{"compound": "Sr4ZnIn3(110) surface", "space_group": "P4/mmm, no. 123", "system": "5.6 Å thin film", "method": "r2SCAN", "surface energy per unit area [J/m^2]": 0.53}
{"compound": "CsRb3F8", "space_group": "Immm, no. 71", "method": "r2SCAN", "Voigt–Reuss–Hill shear modulus [GPa]": 12.52, "E_Hill [GPa]": 31.75, "mixing enthalpy with respect to I4/mmm CsF2 and I4/mmm RbF2 [meV per atom]": 4.926, "Poisson's ratio (Voigt–Reuss–Hill average)": 0.268, "polycrystalline P-wave velocity [km s⁻¹]": 3.193, "shear sound speed (polycrystalline) [km s⁻¹]": 1.798}
{"compound": "BaRh2Sn", "space_group": "P63/mmc", "system": "(10-10) surface, 11.8 Å film", "method": "BLYP", "work function [eV]": 2.27}
{"compound": "Ge3Si13", "space_group": "P1", "system": "neutral Si vacancy (site 3 of 7), 32-atom cell, Si-rich", "method": "r2SCAN", "ΔE_f [eV]": 3.74}